ZnBe2O3 (Fdd2, orthorhombic) | HSE06 | calculated minimum vertical gap between the valence and conduction bands: 5.61 eV | D_calc: 4.40 g/cm3 | decomposition energy ΔE_d (compound minus competing phases): 88 meV per atom
CsNaLiAlO3 (Cc, monoclinic) | PBE0 | calculated minimum vertical gap between the valence and conduction bands: 5.57 eV | D_calc: 3.72 g/cm3
ordered Ba0.5Sr0.5O (P4/mmm, tetragonal) | HSE06 | calculated minimum vertical gap between the valence and conduction bands: 3.61 eV | calculated E_g (with SOC): 3.47 eV
Mg2Be2As2Te (R-3m, rhombohedral) | HSE06+D3 | calculated minimum vertical gap between the valence and conduction bands: 2.64 eV | calculated E_g (with SOC): 1.01 eV | D_calc: 4.65 g/cm3 | decomposition energy ΔE_d (compound minus competing phases): 43 meV per atom
AgTaF8 (Cmmm, orthorhombic) | HSE06 | calculated minimum vertical gap between the valence and conduction bands: 2.57 eV | calculated E_g (with SOC): 2.57 eV
TlAuS2 (Pmmm, orthorhombic) | HSE06 | calculated minimum vertical gap between the valence and conduction bands: 1.13 eV | D_calc: 7.30 g/cm3
Pt3Sc4GeO14 (R-3m, rhombohedral) | r²SCAN | calculated minimum vertical gap between the valence and conduction bands: 2.85 eV
Lu2UO6 (P42/mnm) | HSE06 | calculated minimum vertical gap between the valence and conduction bands: 3.95 eV
PtMoO4 (C2/c, monoclinic) | r2SCAN+U | calculated minimum vertical gap between the valence and conduction bands: 2.01 eV
CaTi2O5 (Cmcm, orthorhombic) | HSE06 | calculated minimum vertical gap between the valence and conduction bands: 4.44 eV
strontium peroxide (I4/mmm, tetragonal) | r2SCAN0 | calculated minimum vertical gap between the valence and conduction bands: 5.63 eV | D_calc: 4.84 g/cm3 | decomposition energy ΔE_d (compound minus competing phases): -83 meV per atom [experiment: density = 4.78 g/cm³ (tetragonal, 298 K)]
Ba3PbZrO7 (I4mm) | HSE06 | calculated minimum vertical gap between the valence and conduction bands: 3.16 eV | calculated E_g (with SOC): 2.50 eV | D_calc: 6.98 g/cm3 | decomposition energy ΔE_d (compound minus competing phases): 11 meV per atom
ordered LaW0.5Mo0.5N3 (R3, rhombohedral) | r²SCAN | calculated minimum vertical gap between the valence and conduction bands: 1.71 eV
Th3Pd3Sb4 (I-43d, cubic) | HSE06 | calculated minimum vertical gap between the valence and conduction bands: 1.39 eV | calculated E_g (with SOC): 1.05 eV
GeWO4 (P2_13, cubic) | HSE06 | calculated minimum vertical gap between the valence and conduction bands: 5.11 eV | D_calc: 4.62 g/cm3 | decomposition energy ΔE_d (compound minus competing phases): 78 meV per atom
BiIn2O2F5 (Pnma) | HSE06 | calculated minimum vertical gap between the valence and conduction bands: 3.51 eV | calculated E_g (with SOC): 3.31 eV
Zr2VCo2IrGeBi2 (Imm2, orthorhombic) | HSE06 | calculated minimum vertical gap between the valence and conduction bands: 1.73 eV
Ba8O7(O2) (I4/mmm, tetragonal) | HSE06 | calculated minimum vertical gap between the valence and conduction bands: 3.54 eV
KScSeS (R3m, rhombohedral) | HSE06+D3 | calculated minimum vertical gap between the valence and conduction bands: 3.28 eV | calculated E_g (with SOC): 2.19 eV | D_calc: 3.49 g/cm3 | decomposition energy ΔE_d (compound minus competing phases): 6 meV per atom
NaScSe2 (R-3m, rhombohedral) | HSE06 | calculated minimum vertical gap between the valence and conduction bands: 3.05 eV | calculated E_g (with SOC): 2.05 eV | D_calc: 4.08 g/cm3 | decomposition energy ΔE_d (compound minus competing phases): -131 meV per atom
barium metasilicate (P2_12_12_1, orthorhombic) | HSE06 | calculated minimum vertical gap between the valence and conduction bands: 6.48 eV | calculated E_g (with SOC): 6.34 eV | D_calc: 4.38 g/cm3 | decomposition energy ΔE_d (compound minus competing phases): 23 meV per atom [experiment: density = 4.399 g/cm³ (orthorhombic, 298 K)]
MnGeO3 (C2/c) | HSE06 | calculated minimum vertical gap between the valence and conduction bands: 2.91 eV | D_calc: 4.86 g/cm3 | decomposition energy ΔE_d (compound minus competing phases): -16 meV per atom [experiment: MnGeO3 (orthopyroxene (enstatite type), Pbca): density = 4.777 g/cm³ (X-ray lattice constants)]
Ba4Sr4Y4Al3SiO17N2F (Cm, monoclinic) | HSE06 | calculated minimum vertical gap between the valence and conduction bands: 4.12 eV | calculated E_g (with SOC): 4.06 eV
dibarium trisilicate (P2_1/c, monoclinic) | HSE06 | calculated minimum vertical gap between the valence and conduction bands: 6.30 eV